antiparallel bilayer of boron phosphide in Ab Cb stacking, stacking notation starts at the bottom, capitals mark anions by rev-vdW-DF2 with spin-orbit coupling (remark: not checked against measurements) -> calculated band gap Eg 0.43 eV
polar Pca2₁ phase of ZrO₂ with 12.5 cat.% Al and compensating vacancies on 3.12% of O sites, the Al filling adjacent cation planes perpendicular to b in turn, fully relaxed Zr₂₈Al₄O₆₂ supercell by HSE06 on r2SCAN+rVV10 geometries (remark: not checked against measurements; the polar phase is strongly distorted) -> calculated band gap Eg (counting any defect levels) 5.27 eV
Sc-doped layered hexagonal ZnO with charge-compensating cation vacancies (Sc on 12.5%, vacancies on 6.25% of cation sites), layers held flat, fully relaxed, single Zn₃₉Sc₆O₄₈ SQS by r2SCAN+rVV10 (remark: the same calculation in HSE06 missed its lab check) -> calculated band gap Eg (counting any defect levels) 1.81 eV
Sc-doped polar orthorhombic ZrO₂ (Pca2₁) with Sc on 12.5% of cation sites and charge-compensating vacancies on 3.12% of O sites, film constrained in plane to the (111) net of the polar phase, biaxially strained by 0%, own lowest-energy orientation, alloy modeled by one Zr₂₈Sc₄O₆₂ SQS by HSE06 on r2SCAN+rVV10 geometries (remark: not checked against measurements; the best-oriented polar phase is strongly distorted) -> calculated band gap Eg (counting any defect levels) 5.19 eV
monoclinic (P21/c) ZrO2 with S on 1.56% of the anion sites, stress-free, Zr32O63S cell by HSE06 on r2SCAN+rVV10 geometries (remark: not checked against measurements) -> calculated band gap Eg (counting any defect levels) 4.34 eV
a bilayer of HfSSe (Se-Hf-S from the bottom) on GaSe in AbbA CbA stacking, sites lettered from the bottom, anions in capitals, strained to a common lattice by HSE06 on r2SCAN+rVV10 geometries (remark: not checked against measurements) -> calculated band gap Eg 1.40 eV
Hf₀.₅Zr₀.₅O₂:(La,Mo) in the polar Pca2₁ phase, on 12.5% and 6.25% of cation sites respectively, fully relaxed, single Hf₁₃Zr₁₃La₄Mo₂O₆₄ SQS by DFT (LDA) (remark: not checked against measurements) -> calculated band gap Eg (counting any defect levels) 1.89 eV
cation-anion co-doped m-ZrO₂ (P21/c), Sc on 3.12% of cation sites, Cl on 1.56% of anion sites, fully relaxed, single Zr₃₁ScO₆₃Cl SQS by HSE06 on r2SCAN+rVV10 geometries (remark: not checked against measurements) -> calculated band gap Eg (counting any defect levels) 5.31 eV
vacancy-compensated Gd-doped HfO₂ in the antipolar Pbca structure, 6.25% Gd on cation sites, 1.56% V_O on O sites, film constrained in plane to the (001) net of the polar phase, biaxially strained by -1%, own lowest-energy orientation, alloy modeled by one Hf₃₀Gd₂O₆₃ SQS by DFT (LDA) (remark: not checked against measurements; 4f levels left out) -> calculated band gap Eg (counting any defect levels) 3.95 eV
wurtzite Al₀.₆₇Sc₀.₃₃N co-doped with Zn (8.33% of cation sites) and Hf (8.33% of cation sites), zero stress, single Al₂₄Sc₁₆Hf₄Zn₄N₄₈ SQS, homogeneous polarization switching via the nonpolar h-BN-like phase by HSE06 on r2SCAN+rVV10 geometries -> calculated band gap Eg (at the transition state) 2.26 eV
Ga-doped polar orthorhombic ZrO₂ (Pca2₁) with Ga on 6.25% of cation sites and charge-compensating vacancies on 1.56% of O sites, film constrained in plane to the (001) net of the polar phase, biaxially strained by 0%, own lowest-energy orientation, alloy modeled by one Zr₃₀Ga₂O₆₃ SQS by HSE06 on r2SCAN+rVV10 geometries (remark: not checked against measurements) -> calculated band gap Eg (counting any defect levels) 5.14 eV
monolayer MgBr₂ on monolayer GaSe in antiparallel AbbA CbA stacking, stacking order: bottom → top, anions: uppercase, in-plane lattices: strained to match by HSE06 on r2SCAN+rVV10 geometries (remark: not checked against measurements) -> calculated band gap Eg 2.78 eV
polar orthorhombic (Pca21) HfO2 with Mg on 3.12% of the cation sites and Nb on 6.25% of the cation sites, stress-free, one quasi-random Hf29Nb2MgO64 cell, uniform polarization reversal with the polar and spacer layers swapping roles by HSE06 on r2SCAN+rVV10 geometries (remark: another path to the same state is lower) -> calculated band gap Eg (at the transition state) 5.03 eV
CaO:Ba (rock salt, 2 Ba_Ca in 16 f.u.), one quasi-random cell, stress-free, space group Fmmm by HSE06 on r2SCAN+rVV10 geometries (remark: not checked against measurements) -> calculated band gap Eg 4.77 eV
polar o-phase of Hf₀.₅Zr₀.₅O₂ (Pca2_1) with Si substituting 3.12% of the cations and 3.12% of the O sites left vacant without charge compensation, unstressed, one Zr₁₆Hf₁₅SiO₆₂ SQS, uniform polarization inversion, polar → tetragonal → reversed polar by HSE06 on r2SCAN+rVV10 geometries -> calculated band gap Eg (at the transition state) 2.60 eV
vacancy-compensated Gd-doped Hf₀.₅Zr₀.₅O₂ in the antipolar Pbca structure, 12.5% Gd on cation sites, 3.12% V_O on O sites, film constrained in plane to the (111) net of the polar phase, biaxially strained by 0%, own lowest-energy orientation, alloy modeled by one Hf₁₄Zr₁₄Gd₄O₆₂ SQS by DFT (r2SCAN) (remark: not checked against measurements; 4f levels left out) -> calculated band gap Eg (counting any defect levels) 4.23 eV
B/La co-doped zinc-blende AlN (8.33% B and 8.33% La, as fractions of cation sites), fully relaxed, single Al₄₀B₄La₄N₄₈ SQS by HSE06 on r2SCAN+rVV10 geometries (remark: this method missed its lab check) -> calculated band gap Eg (counting any defect levels) 3.58 eV
cation-anion co-doped bulk Al₀.₆₇Sc₀.₃₃N in the graphite-like hexagonal phase (sheets held planar, Si replacing 4.17% of cations and C replacing 4.17% of anions), fully relaxed, single Al₃₀Sc₁₆Si₂C₂N₄₆ SQS by DFT (r2SCAN) (remark: the same calculation in HSE06 missed its lab check) -> calculated band gap Eg (counting any defect levels) 1.34 eV
Y-doped polar orthorhombic HfO₂ (Pca2₁) with Y on 6.25% of cation sites and charge-compensating vacancies on 1.56% of O sites, film constrained in plane to the (001) net of the polar phase, biaxially strained by +1%, own lowest-energy orientation, alloy modeled by one Hf₃₀Y₂O₆₃ SQS by HSE06 on r2SCAN+rVV10 geometries (remark: not checked against measurements) -> calculated band gap Eg (counting any defect levels) 4.97 eV
antipolar orthorhombic (Pbca) ZrO2 with Mg on 3.12% of the cation sites and Ta on 6.25% of the cation sites, stress-free, one quasi-random Zr29Ta2MgO64 cell by r2SCAN+rVV10 (remark: not checked against measurements) -> calculated band gap Eg (counting any defect levels) 4.07 eV
tetragonal (P42/nmc) Hf0.5Zr0.5O2 with Ho on 12.5% of the cation sites and compensating vacancies on 3.12% of the O sites, stress-free, one quasi-random Hf14Zr14Ho4O62 cell by hybrid DFT (HSE06) (remark: not checked against measurements; the tetragonal cell is distorted, and is tetragonal only on average; 4f levels left out) -> calculated band gap Eg (counting any defect levels) 5.65 eV
CaTiO₃ perovskite with 2 Gd on Ca sites and 1 calcium vacancy per 8 f.u., lowest in energy of the configurations tested, no applied stress, space group Pm by HSE06 on r2SCAN+rVV10 geometries (remark: not checked against measurements; 4f levels left out) -> calculated band gap Eg 4.09 eV
CuInP₂Se₆ monolayer with the CuInP₂S₆ prototype structure, with -1% strain applied biaxially, initialized polar and then relaxed, upward dipole by r2SCAN+rVV10 (remark: not checked against measurements) -> calculated band gap Eg 1.47 eV
antipolar orthorhombic (Pbca) HfO2 with Ce on 6.25% of the cation sites, clamped to the polar phase's (001) plane at +1% biaxial strain, in its own lowest orientation, one quasi-random Hf30Ce2O64 cell by HSE06 on r2SCAN+rVV10 geometries (remark: not checked against measurements) -> calculated band gap Eg (counting any defect levels) 4.11 eV
Gd-doped polar orthorhombic Hf₀.₂₅Zr₀.₇₅O₂ (Pca2₁) with Gd on 6.25% of cation sites and charge-compensating vacancies on 1.56% of O sites, unstressed, one Zr₂₃Hf₇Gd₂O₆₃ SQS, uniform polarization inversion, polar → tetragonal → reversed polar by HSE06 on r2SCAN+rVV10 geometries (remark: 4f levels left out) -> calculated band gap Eg (at the transition state) 5.18 eV
antipolar orthorhombic (Pbca) HfO2 with Sc on 6.25% of the cation sites and compensating vacancies on 1.56% of the O sites, clamped to the polar phase's (001) plane at -2% biaxial strain, in its own lowest orientation, one quasi-random Hf30Sc2O63 cell by HSE06 on r2SCAN+rVV10 geometries (remark: not checked against measurements) -> calculated band gap Eg (counting any defect levels) 5.17 eV
In-doped wurtzite Zn₀.₆₇Mg₀.₃₃O with In on 12.5% of cation sites and charge-compensating vacancies on 6.25% of cation sites, zero stress, single Zn₂₃Mg₁₆In₆O₄₈ SQS, homogeneous polarization switching via the nonpolar h-BN-like phase by HSE06 on r2SCAN+rVV10 geometries -> calculated band gap Eg (at the transition state) 2.74 eV
wurtzite-type Zn₀.₆₇Mg₀.₃₃O containing 8.33 at.% substitutional sulfur on an anion basis, fully relaxed, single Zn₃₂Mg₁₆O₄₄S₄ SQS by hybrid DFT (HSE06) (remark: this method missed its lab check) -> calculated band gap Eg (counting any defect levels) 3.09 eV
polar orthorhombic (Pca21) HfO2 with Y on 6.25% of the cation sites and P on 6.25% of the cation sites, stress-free, one quasi-random Hf28Y2P2O64 cell, uniform polarization reversal with oxygen crossing the cation planes, through Pbcm by HSE06 on r2SCAN+rVV10 geometries -> calculated band gap Eg (at the transition state) 3.86 eV
Y-doped polar orthorhombic Hf₀.₂₅Zr₀.₇₅O₂ (Pca2₁) with Y on 6.25% of cation sites and charge-compensating vacancies on 1.56% of O sites, fully relaxed, single Zr₂₃Hf₇Y₂O₆₃ SQS by hybrid DFT (HSE06) (remark: not checked against measurements) -> calculated band gap Eg (counting any defect levels) 4.98 eV
monolayer HfSSe on monolayer HfS₂, S-Hf-Se from the bottom, in AbC AbC stacking, stacking order: bottom → top, anions: uppercase, in-plane lattices: strained to match by r2SCAN+rVV10 (remark: not checked against measurements) -> calculated band gap Eg 0.95 eV
B1-phase ZnO with Ge occupying 4.17% of the cation sites and 4.17% of the cation sites vacant for charge compensation, fully relaxed, single Zn₄₄Ge₂O₄₈ SQS by HSE06 on r2SCAN+rVV10 geometries (remark: this method missed its lab check) -> calculated band gap Eg (counting any defect levels) 2.87 eV